Experiment gives ZrS2 (phase not stated) a band gap of 1.68 eV (single crystal, 298 K, indirect, E perpendicular to c, optical transmission). With HSE06@PBE, we obtain for zirconium disulfide (ZrS2) (#137) a calculated electronic band gap of 1.88 eV.

With PBEsol, we obtain for Bi1 Br6 Cu1 K2 (#225) a calculated electronic band gap of 0.41 eV.

Calculations on Br1 Hg3 O4 P1 (#198) with SevenNet-0+D3(BJ) (machine-learned potential) yield a compression modulus of 36 GPa.

Calculations on Au1 Bi1 Hg2 (#216) with PET-MAD-S 1.6 (machine-learned potential) yield a ΔHf of 0.21 eV per atom.

Calculations on As1 Nb2 O10 Ta1 (#6) (under uniaxial strain of -3% in the [010] direction, other dimensions fixed) with r²SCAN yield an electron effective mass m* of 0.78 m0.

With r²SCAN, we obtain for a sheet of GeBi2Te4 an electron affinity (EA) of 4.14 eV.

With PBEsol, we obtain for N2 O1 Ti2 (#36) a calculated minimum direct band gap of 2.100 eV.

Calculations on B1 scandium nitride ((001) in-plane biaxial strain of -3%) with BLYP yield a wavenumber of the lowest-lying optical phonon at the Brillouin zone centre (negative if imaginary) of 156.9 cm⁻¹.

With HSE06, we obtain for Bi1 O3 Tl1 (#57) (remark: doubtful: the step to a band edge, which was taken from another method's bands, may not hold here) a calculated minimum direct band gap of 1.058 eV.

With r²SCAN, we obtain for Ge1 Si10 Sn5 (#3) ((100) in-plane biaxial strain of -1%) an average volume per atom of 24.1 A^3/atom.

Calculations on Fe1 H6 Pb2 (#225) with PBE yield a polycrystalline shear modulus in the Voigt-Reuss-Hill approximation of 9.29 GPa, a Young's modulus (Voigt–Reuss–Hill average) of 26.32 GPa, an elastic stiffness coefficient c11 of 94.13 GPa, an elastic stiffness coefficient c12 of 32.18 GPa and an elastic stiffness coefficient c44 of 2.85 GPa.

With vdW-DF-C09, we obtain for Se1 Te2 Zn3 (#21) a ΔHf of -0.37 eV per atom.

With PET-OMat-S (machine-learned potential), we obtain for Ge1 Se1 Sn1 Te1 (#99) a polycrystalline shear modulus in the Voigt-Reuss-Hill approximation of 13.73 GPa, a Young's modulus (Voigt–Reuss–Hill average) of 35.17 GPa, a polycrystalline Poisson's ratio ν (Hill average) of 0.281, a longitudinal wave speed cL in a polycrystal of 2.822 km s⁻¹, a transverse wave speed cT in a polycrystalline solid of 1.558 km s⁻¹ and an elastic Debye temperature θD of 167.8 K.

Calculations on In4Ga3As3Sb4 (Cm) (at 1.5 GPa) with r²SCAN yield an average volume per atom of 28.7 A^3/atom.

Calculations on Hf1 Pt1 S4 (#10) with LDA (VWN) yield a directionally averaged hole effective mass (harmonic mean) of 0.554 m0.

Calculations on Ta2Nb3TiC6 (Pm) (-2.4% uniaxial strain along [010]) with PBEsol yield an average volume per atom of 10.7 A^3/atom.

With GW (G₀W₀@PBE), we obtain for C3 Si2 Sn1 (#156) ((0001) in-plane biaxial strain of -2%) a calculated electronic band gap of 0.79 eV.

With PBE, we obtain for Mg1 Mn1 O1 Te1 (#6) an average volume per atom of 17.1 A^3/atom.

With rigid-ion Morse (force field), we obtain for Ge1 O6 Si2 (#21) ((001) in-plane biaxial strain of -1.6%) a strain energy of 3.157 meV atom⁻¹ and an average in-plane normal stress (+ tensile, − compressive) of -2.133 GPa.

With rev-vdW-DF2, we obtain for Nb1 S1 Te1 (#186) a mean density of states in a window of roughly ±0.2 eV centred on EF of 1.114 states/eV per atom.

Calculations on Au2 In1 Pd1 (#123) ((001) in-plane biaxial strain of -3%) with PW91 yield a mean density of states in a window of roughly ±0.2 eV centred on EF of 0.406 states/eV per atom and an average band velocity magnitude at EF of 7.386 10⁵ m/s.

With r²SCAN, we obtain for InGaN2 (P3m1) (+0.75% biaxial strain in the (0001) plane) a strain energy of 1.336 meV atom⁻¹ and an average in-plane normal stress (+ tensile, − compressive) of 2.274 GPa.

With PBEsol, we obtain for PbSrZr2O6 (Cm) (remark: doubtful) a directionally averaged hole effective mass (harmonic mean) of 1.546 m0.

Calculations on Mn1 Nb2 Si6 (#21) with PBEsol yield a net spin moment of 0.10 μ_B/atom.